{"formula": "Ge3 Sc10 Te3", "sg": "P-62m", "xc": "DFT (r2SCAN)", "modulus of rigidity (G) [GPa]": 50, "E [GPa]": 125}
{"formula": "As3 Mg2 Sr2", "sg": "C2/m", "xc": "DFT (r2SCAN)", "modulus of rigidity (G) [GPa]": 35, "E [GPa]": 84}
{"formula": "Dy1 K1 S2", "sg": "R-3m", "xc": "r²SCAN+rVV10", "modulus of rigidity (G) [GPa]": 33, "E [GPa]": 81}
{"formula": "Ba1 Mn2 Si2", "sg": "I4/mmm", "xc": "DFT (r2SCAN)", "modulus of rigidity (G) [GPa]": 54, "E [GPa]": 126}
{"formula": "S1 Sb2 Se2", "sg": "Pnma", "xc": "r²SCAN+rVV10", "modulus of rigidity (G) [GPa]": 16, "E [GPa]": 41}
{"formula": "S16 Se16 Ti1 Y15", "sg": "C2", "xc": "DFT (r2SCAN)", "modulus of rigidity (G) [GPa]": 31, "E [GPa]": 78}
{"formula": "orthorhombic lanthanum iron oxide", "sg": "Pnma", "xc": "r²SCAN+U", "modulus of rigidity (G) [GPa]": 85, "E [GPa]": 219, "expt.": "Young's modulus 213 GPa (ceramic)"}
{"formula": "O1 Zr6", "sg": "P222_1", "xc": "DFT (r2SCAN)", "modulus of rigidity (G) [GPa]": 53, "E [GPa]": 137}
{"formula": "Cr2 W1", "sg": "Fd-3m", "xc": "DFT (r2SCAN)", "modulus of rigidity (G) [GPa]": 72, "E [GPa]": 201}
{"formula": "Mg1 O4 Sn1 Zn1", "sg": "P4_122", "xc": "DFT (r2SCAN)", "modulus of rigidity (G) [GPa]": 75, "E [GPa]": 194}
{"formula": "ZrTiIr", "sg": "I4mm", "xc": "DFT (r2SCAN)", "modulus of rigidity (G) [GPa]": 68, "E [GPa]": 181}
{"formula": "C3 Hf2 Nb2", "sg": "R-3m", "xc": "DFT (PBEsol)", "modulus of rigidity (G) [GPa]": 137, "E [GPa]": 345}